DFT results

Task: estimate the r²SCAN+rVV10 and r²SCAN result for BiIn3S4 [Cc].
Answer: electron Frohlich coupling 0.552, electron polaron binding 15 meV, electron polaron mass 0.25 m_e and mean longitudinal polar phonon 26 meV

Q: What does DFT-r2SCAN give for NaCN2H [Pbcm]?
A: The mean on site force constant (Na) is 47 N/m, the mean on site force constant (C) is 915 N/m, the mean on site force constant (N) is 580 N/m and the mean on site force constant (H) is 248 N/m.

Task: estimate the r²SCAN+U result for stibivanite-2O (VSb2O5) (at 600 K).
Answer: frequency below which heat is carried in 100 nm grains (50%) 58 cm-1 and frequency below which heat is carried in 100 nm grains (90%) 380 cm-1

Q: What does r²SCAN with spin–orbit coupling give for conduction electrons in Hf7ZrO16 [P1]?
A: The Seebeck coefficient at 300 K (doping 1e+18 per cm³) is -663 μV/K, the Seebeck coefficient at 300 K (doping 1e+19 per cm³) is -465 μV/K, the Seebeck coefficient at 300 K (doping 1e+20 per cm³) is -274 μV/K and the Seebeck coefficient at 300 K (doping 1e+21 per cm³) is -107 μV/K.

Task: estimate the DFT-r2SCAN result for DyMoB4 [Pbam].
Answer: rms displacement along one axis at 298 K (Dy) 0.052 Å, rms displacement along one axis at 298 K (Mo) 0.043 Å and rms displacement along one axis at 298 K (B) 0.060 Å

Q: What does DFT-HSE06 give for SrCa2S3 [Immm]?
A: The electronic permittivity is 4.36, the refractive index is 2.09, the birefringence is 0.001, the reflectance below the gap is 0.124 and the electronic polarisability is 18.6 Å³ per formula unit.

Task: estimate the DFT-r2SCAN result for Li4Ta3NbO12 [R3].
Answer: strongest Raman line 602 cm-1, strongest Raman line percent of area 20, strongest Raman line efficiency 650 ×10⁻⁹ per cm per sr, total Raman efficiency 3200 ×10⁻⁹ per cm per sr and mean electronic permittivity 4.72

Q: What does DFT-r2SCAN give for NaScP2S6 [Fdd2] (at 600 K)?
A: The cubic forces at classical thermal displacements percent of harmonic is 23, the four phonon percent of heat carrying phonons scattering is 20 and the tunnelling percent of conductivity is 42.

Q: What does DFT-r2SCAN give for ThCu2P2 [P-3m1]?
A: The rms displacement along one axis at 298 K (Th) is 0.069 Å, the rms displacement along one axis at 298 K (Cu) is 0.102 Å and the rms displacement along one axis at 298 K (P) is 0.076 Å.

Q: What does DFT-r2SCAN give for Ca5Ge3H [I4/mcm]?
A: The rms displacement at 298 K (Ca, c) is 0.127 Å, the rms displacement at 298 K (Ca, perpendicular to c) is 0.105 Å, the rms displacement at 298 K (Ge, c) is 0.108 Å, the rms displacement at 298 K (Ge, perpendicular to c) is 0.093 Å, the rms displacement at 298 K (H, c) is 0.154 Å and the rms displacement at 298 K (H, perpendicular to c) is 0.163 Å.

Q: What does DFT-r2SCAN give for NbO2 [P-1]?
A: The mean phonon frequency is 365 cm-1, the Debye temperature of the mean phonon frequency is 700 K, the widest phonon gap is 16 cm-1, the zero point energy is 67.9 meV/atom and the isochoric specific heat at 298 K is 0.455 J/(g K).
Experimentally, NbO2 (low-temperature phase (distorted rutile), I41/a) has a Debye temperature of 596 K (from elastic constants).

Task: estimate the DFT-r2SCAN result for Nd3Si2S8I [C2/c] (at 600 K).
Answer: lattice thermal conductivity (a) 0.56 W/(m K), lattice thermal conductivity (b) 0.58 W/(m K) and lattice thermal conductivity (c) 0.66 W/(m K)

Task: estimate the DFT-r2SCAN result for Sr3CaIrO6 [R-3c].
Answer: mean linear thermal expansion at 300 K 11.8 ppm/K, mean linear thermal expansion from 300 to 1000 K 12.9 ppm/K, fully quasi harmonic thermal expansion at 300 K 12.5 ppm/K, electrons part of thermal expansion -0.1 ppm/K, mean Gruneisen parameter at 300 K 1.58 and thermal pressure at 300 K 3.9 MPa/K

Q: What does r²SCAN+rVV10 give for W3MoS8 [P-6m2] (at 300 K)?
A: The lattice thermal conductivity (a) is 180 W/(m K), the lattice thermal conductivity (b) is 180 W/(m K) and the lattice thermal conductivity (c) is 1.4 W/(m K).

Task: estimate the DFT-r2SCAN result for LaRuSi2 [P21/m].
Answer: mean on site force constant (La) 123 N/m, mean on site force constant (Ru) 223 N/m and mean on site force constant (Si) 149 N/m

Q: What does DFT-r2SCAN give for Ca2MgP2 [Cmc21] (at 600 K)?
A: The median free path (heat carriers) is 14 nm, the median speed (heat carriers) is 3.4 km/s and the median lifetime (heat carriers) is 3.5 ps.

Q: What does r²SCAN+U give for CuMgCoF6 [C2/c] (at 300 K)?
A: The frequency below which heat is carried (50%) is 75 cm-1 and the frequency below which heat is carried (90%) is 218 cm-1.

Task: estimate the DFT-r2SCAN result for Zn2InPN4 [Pmn21].
Answer: switching barrier upper bound 383 meV/atom, ideal switching field upper bound 62.3 MV/cm and non-polar reference's energy above the crystal 383 meV/atom

Task: estimate the DFT-r2SCAN result for Sc2In4O9 [P-3c1] (at 600 K).
Answer: lattice thermal conductivity within one 100 nm grain (a) 3.4 W/(m K), lattice thermal conductivity within one 100 nm grain (b) 3.4 W/(m K) and lattice thermal conductivity within one 100 nm grain (c) 3.2 W/(m K)

Q: What does r²SCAN with spin–orbit coupling give for p-type conduction in LaGaTeO6 [P-31c]?
A: The Seebeck coefficient at 900 K (doping 1e+18 per cm³) is 866 μV/K, the Seebeck coefficient at 900 K (doping 1e+19 per cm³) is 668 μV/K, the Seebeck coefficient at 900 K (doping 1e+20 per cm³) is 470 μV/K and the Seebeck coefficient at 900 K (doping 1e+21 per cm³) is 272 μV/K.

Task: estimate the DFT-r2SCAN result for Ca2LaTaN4 [Pmn21].
Answer: mean phonon frequency (Ca) 228 cm-1, mean phonon frequency (La) 130 cm-1, mean phonon frequency (Ta) 180 cm-1 and mean phonon frequency (N) 466 cm-1

Q: What does DFT-r2SCAN give for hexagonal PdTe?
A: The vibrational free energy (50 K) is 17 meV/atom, the vibrational free energy (100 K) is 10 meV/atom, the vibrational free energy (200 K) is -19 meV/atom, the vibrational free energy (298 K) is -61 meV/atom, the vibrational free energy (600 K) is -232 meV/atom and the vibrational free energy (1000 K) is -519 meV/atom.

Task: estimate the r²SCAN and r²SCAN+rVV10 result for YbI2 [P-3m1].
Answer: static dielectric constant 7

Task: estimate the DFT-r2SCAN result for PrV2O6(IO3) [Pbcm] (at 300 K).
Answer: cubic forces at classical thermal displacements percent of harmonic 15, four phonon percent of heat carrying phonons scattering 17 and tunnelling percent of conductivity 25

Q: What does r²SCAN+U give for Ba2YFeO5 [P21/c] (at 300 K)?
A: The frequency below which heat is carried in 100 nm grains (50%) is 44 cm-1 and the frequency below which heat is carried in 100 nm grains (90%) is 234 cm-1.

Q: What does DFT-r2SCAN give for BaNb7O9 [P4/mmm]?
A: The mean linear thermal expansion (100 K) is 2.8 ppm/K, the mean linear thermal expansion (200 K) is 5.0 ppm/K, the mean linear thermal expansion (300 K) is 6.2 ppm/K, the mean linear thermal expansion (400 K) is 6.8 ppm/K, the mean linear thermal expansion (500 K) is 7.1 ppm/K and the mean linear thermal expansion (700 K) is 7.4 ppm/K.

Task: estimate the DFT-r2SCAN result for HfH2S [R3m] (at 300 K).
Answer: lattice thermal conductivity (a) 32 W/(m K), lattice thermal conductivity (b) 32 W/(m K) and lattice thermal conductivity (c) 31 W/(m K)

Q: What does DFT-r2SCAN give for Ba4BiSbO [I4mm] (remark: signs depend on the cell's orientation)?
A: The second-harmonic coefficient (d33) is 49.1 pm/V and the second-harmonic coefficient (d31) is -15.6 pm/V.

Q: What does r²SCAN+rVV10 give for BiPtTe [P213]?
A: The formation energy is -0.4 eV per atom.

Q: What does DFT-r2SCAN give for ZrRhSb [F-43m]?
A: The rms displacement along one axis at 0 K (Zr) is 0.034 Å, the rms displacement along one axis at 0 K (Rh) is 0.033 Å and the rms displacement along one axis at 0 K (Sb) is 0.032 Å.

Task: estimate the HSE06 with spin–orbit coupling result for p-type conduction in Ti(PO4)F [C2/c].
Answer: highest power factor over relaxation time (300 K) 16 ×10¹⁰ W/(m K² s), highest power factor over relaxation time (600 K) 23 ×10¹⁰ W/(m K² s) and highest power factor over relaxation time (900 K) 28 ×10¹⁰ W/(m K² s)

Task: estimate the r²SCAN+rVV10 result for α-BeCl2 [Ibam] (at 300 K).
Answer: frequency below which heat is carried (50%) 106 cm-1 and frequency below which heat is carried (90%) 237 cm-1